Calculated properties

Compound	Space group	Case	Method	Remark	Result
Ni6IrZn3Ga2(-2 2 1) surface	#1	spin-restricted	r2SCAN	-	surface formation energy 1.68 J/m^2
CdGa32Al3N36	#156	-	r2SCAN	-	bulk modulus B 194 GPa
CaTa2O6	R3	-	r2SCAN	-	ΔHf -3.21 eV/atom
IrPd2Al2Sb	#129	-	PBEsol	-	ΔHf -0.70 eV/atom
Zr12Sn2RuTaO32	#121	-	HSE06	-	computed band gap 2.83 eV
Y3Ni8Ge8	P4/mmm	-	r2SCAN	-	rigidity modulus 52 GPa; Young modulus 138 GPa
wurtz-stannite Cu2FeSiS4(0 1 0) surface	-	-	the study of adsorption in HSE06+D4 (starting from r2SCAN's structures)	-	energy of adsorption of hydrogen from D4-corrected HSE06 1.26 eV
BN(21-30) surface	#186	-	r2SCAN+rVV10	-	surface formation energy 2.96 J/m^2
AlVO4	#220	-	HSE06	-	computed band gap 5.21 eV
IrPt3Si2	#115	-	PBEsol	-	ΔHf -0.75 eV/atom
LiGeSi2As3	#62	-	r2SCAN+rVV10	-	weighted surface energy γ̄ (Wulff shape) 0.45 J/m^2; dominant facet family's share of the equilibrium crystal shape (ECS) area 48 %; ECS flatness 1.05; equilibrium crystal shape (ECS) elongation 2.48; Wulff crystal sphericity 0.81; formation energy of a 5 nm nanoparticle -0.128 eV/atom
layered α-LiAlO2	-	-	HSE06	-	computed band gap 8.48 eV
sillenite Bi12ZnO20	-	-	r2SCAN	-	ΔHf -1.22 eV/atom
Cs5Ti4O6F9	#194	-	HSE06	-	ΔHf -3.09 eV/atom
Pd2Te3	#166	-	RPBE	on (0001)	RPBE electric double-layer capacitance 13.8 μF/cm²; zero-charge potential calculated with the RPBE functional -0.19 V
MgSc8SiS10	#2	-	LDA	-	ΔHf -1.90 eV/atom
rock-salt YS(0 0 1) surface	-	-	r2SCAN+rVV10	-	surface formation energy 0.83 J/m^2
Tb6ThSe8	#12	-	r2SCAN	-	ΔHf -2.08 eV/atom
Pd2Ir3Te9	#63	-	r2SCAN	-	ΔHf -0.22 eV/atom
ZnNb4S8	#186	-	r2SCAN	-	net spin moment 0.00 μB per atom
NaSiO(OH)3	#148	-	HSE06	-	computed Eg (direct) 7.27 eV
GaVO4(1 0 0) surface	#82	on: cation, u: V 4	r2SCAN+U with 4 eV on V	with the H2O split	H2O adsorption energy at a metal or metalloid cation site -1.32 eV; ΔΔE_ads(H2O − NH3) at a metal/metalloid ion site 0.52 eV
AgCd2InS4	#8	-	r2SCAN+rVV10	-	computed band gap 0.57 eV
Na2BaHgTe2	#164	-	r2SCAN+rVV10	-	density 5.56 g/cm³; ΔE vs. competing phases 54 meV/atom; atomisation energy per atom 2.91 eV/atom
LiBaGa3N4	#84	-	an estimate of Ce³⁺'s light (r2SCAN+U ΔSCF and a learned potential's force constants)	-	Ce(III) luminescence Stokes shift (est.) 0.10 eV; estimated FWHM of each of the two Ce³⁺ emission bands at room temperature 132 meV
DyRuSi2	#11	neutral V(Dy), dysprosium chemical potential at its upper limit	r2SCAN	-	ΔEf 4.25 eV
SrSn3Sb4	#62	-	r2SCAN+rVV10	-	cell volume per atom 32.1 Å^3/atom
WIr2	Pnma	-	r2SCAN	-	ΔHf -0.37 eV/atom
CaTi4Sn3O12	#11	-	r2SCAN	-	density 4.52 g/cm³; ΔE vs. competing phases 70 meV/atom; atomisation energy per atom 5.95 eV/atom
ScHfZr2N4	#166	-	r2SCAN	-	bulk modulus B 253 GPa
Ta8W8PtC8N7	#187	-	r2SCAN	-	ΔHf -0.69 eV/atom
KLiZnGeP4	I-4	-	r2SCAN	-	density 2.73 g/cm³; ΔE vs. competing phases 45 meV/atom; atomisation energy per atom 3.10 eV/atom